Calculated properties

formula, symmetry, case, theory, "mean lattice thermal conductivity at 300 K by the Boltzmann equation in r2SCAN, with one element's mass changed [W/(m K)]", "lattice thermal conductivity in its best direction at 300 K by the Boltzmann equation in r2SCAN, with one element's mass changed [W/(m K)]", "lattice thermal conductivity in its worst direction at 300 K by the Boltzmann equation in r2SCAN, with one element's mass changed [W/(m K)]", "ratio of the best direction's lattice thermal conductivity to the worst's at 300 K by the Boltzmann equation in r2SCAN, with one element's mass changed", "mean lattice thermal conductivity with one isotope of each element at 300 K by the Boltzmann equation in r2SCAN, with one element's mass changed [W/(m K)]", "mean width of the phonons, as a share of their frequency, at 300 K by the Boltzmann equation in r2SCAN, with one element's mass changed [%]"
AgCuZnSnSe4, I-4, "temperature: 300, mass of: Ag, mass: 63.5", "Boltzmann equation in r²SCAN, with Ag's mass set to 63.5", 2.60, 2.61, 2.57, 1.02, 2.61, 4.24
Ga2O3, Pbcn, "temperature: 300, grain: 20, mass of: Ga, mass: 102.9", "Boltzmann equation in r²SCAN, with Ga's mass set to 102.9", 8.90, 9.53, 8.42, 1.13, 9.00, 2.20